Computed values

Calculations on Ca3ZnCoO6 (Cc) with r2SCAN+U yield a G of 48 GPa and a Young's modulus of 126 GPa.